1. TiSnPtS6 (P3m1), +1.6% biaxial strain in the (0001) plane, other dimensions held: r²SCAN+rVV10 strain-induced change in total energy 6.200 meV per atom, mean biaxial stress (tension positive) 3.072 GPa
2. FeCo4Ni2 (R3m, rhombohedral), -1.5% biaxial strain in the (0001) plane, other dimensions held: MEAM (force field) strain-induced change in total energy 7.922 meV per atom, mean biaxial stress (tension positive) -7.921 GPa
3. Ti6CoPt (I4/mmm, tetragonal), -2% biaxial strain in the (001) plane: r2SCAN meta-GGA strain-induced change in total energy 7.418 meV per atom, mean biaxial stress (tension positive) -3.585 GPa
4. C6H4Br2O2S (Pc), -1% biaxial strain in the (001) plane: rVV10 strain-induced change in total energy 0.209 meV per atom, mean biaxial stress (tension positive) -0.254 GPa
5. SiO2 (Fd-3m), +1.5% uniaxial strain along [111]: r2SCAN meta-GGA strain-induced change in total energy 2.474 meV per atom, stress along the uniaxial loading direction (positive for tension) 3.309 GPa
6. Pt2Mo-type VNi2 (Immm), +3% shear strain between [010] and [100]: MEAM (force field) (remark: doubtful: it relaxed to a cell whose proportions differ from the given one's by over 8%) strain-induced change in total energy 4.463 meV per atom, shear stress 3.918 GPa
7. γ′-Ni3Al, -1% biaxial strain in the (001) plane: EAM (force field) strain-induced change in total energy 1.203 meV per atom, mean biaxial stress (tension positive) -1.727 GPa
8. Co7Al (Fm-3m), +0.75% biaxial strain in the (001) plane: PET-OMat-S (machine-learned potential) strain-induced change in total energy 0.683 meV per atom, mean biaxial stress (tension positive) 1.244 GPa
9. NiAl4 (I4/m, tetragonal), +2.4% biaxial strain in the (001) plane, other dimensions held: EAM (force field) strain-induced change in total energy 9.241 meV per atom, mean biaxial stress (tension positive) 4.037 GPa
10. CaSn2Te3 (P-3m1), +2% biaxial strain in the (0001) plane: PET-OMat-S (machine-learned potential) strain-induced change in total energy 4.488 meV per atom, mean biaxial stress (tension positive) 1.058 GPa
11. Ag2VPO6 (C2/m, monoclinic), -1% biaxial strain in the (100) plane: PET-MAD-S 1.6 (machine-learned potential) strain-induced change in total energy 1.482 meV per atom, mean biaxial stress (tension positive) -1.954 GPa
12. RbLiCuAs (P21/m, monoclinic), +3% biaxial strain in the (001) plane: SevenNet-l3i5 (machine-learned potential) strain-induced change in total energy 5.407 meV per atom, mean biaxial stress (tension positive) 1.088 GPa
13. HgZn4S2Te3 (R3m), +1% biaxial strain in the (0001) plane, other dimensions held: r2SCAN meta-GGA strain-induced change in total energy 1.773 meV per atom, mean biaxial stress (tension positive) 1.153 GPa
14. Cr3Si-type V3Ni, -2% uniaxial strain along [111]: PET-OMAD-S (machine-learned potential) strain-induced change in total energy 3.580 meV per atom, stress along the uniaxial loading direction (positive for tension) -4.631 GPa
15. Fe2Pt2PdNi2 (C2/m, monoclinic), +1% uniaxial strain along [001]: PET-OMat-S (machine-learned potential) strain-induced change in total energy 0.784 meV per atom, stress along the uniaxial loading direction (positive for tension) 1.933 GPa
16. VMn3Se6 (R-3), +1.6% biaxial strain in the (0001) plane, other dimensions held: SevenNet-0 (machine-learned potential) strain-induced change in total energy 3.657 meV per atom, mean biaxial stress (tension positive) 1.740 GPa